With DFT (r2SCAN), we obtain for Bi₂Ni₂Ba (space group C2/m) an E_form of -0.4 eV per atom.

With DFT (r2SCAN), we obtain for Au₅Ag₂Pd₅ (space group C2/m) a computed E_gap with SO coupling of 0.00 eV.

Calculations on TiTl₂Cl₅ (space group Pmmm) with hybrid DFT (HSE06) yield a computed min. direct gap of 2.59 eV and a computed E_gap with SO coupling of 2.57 eV.

Calculations on Tl2Cu3Br8 (space group C2/m) with r²SCAN+U+rVV10 yield a ħω_p of 1.68 eV, a Fermi velocity vF (rms) of 2.91 ×10⁵ m/s, a product of electrical resistivity ρ and carrier mean free path λ of 53.3 ×10⁻¹⁶ Ω m², a lowest free-carrier plasma energy of 1.12 eV, a maximum plasma frequency of 2.09 eV and a ρ0λ along the best axis of 35.5 ×10⁻¹⁶ Ω m².

Calculations on C₁₈H₁₃NO₂ (space group P1̄) with r²SCAN+rVV10 yield a volume of 9 Å^3/atom.

With DFT (r2SCAN), we obtain for Rh₆ZrSc₅ (space group Cmmm) an ε2^inter(3 eV) of 7.0 and an ε2^inter(5 eV) of 13.

Calculations on Ru₆NbHf₅ (space group Immm) with DFT (r2SCAN) yield a volume of 17 Å^3/atom.

Calculations on FeNa₂O₃ (space group P1̄) with r²SCAN+U yield a Fe–O nearest-neighbor distance of 1.84 Å and a Na–O nearest-neighbor distance of 2.20 Å.

With r²SCAN+rVV10, we obtain for BiLi₄K₂Sb (space group Pmm2) a volume of 28 Å^3/atom.

With DFT (r2SCAN), we obtain for IrMgB (space group P6₂22) a computed E_gap with SO coupling of 0.00 eV.

Calculations on Hf₂PaLi₃Se₆ (space group C2/m) with DFT (r2SCAN) yield a D(EF) with spin-orbit interaction of 0.34 per eV per atom.

With DFT (r2SCAN), we obtain for Al₅Ag₅Ba₂ (space group Amm2) an elastic stiffness C11 of 118 GPa, an elastic stiffness C12 of 33.0 GPa, an elastic stiffness C13 of 44.3 GPa, an elastic stiffness C22 of 100 GPa, an elastic stiffness C23 of 45.0 GPa and an elastic stiffness C33 of 96.1 GPa.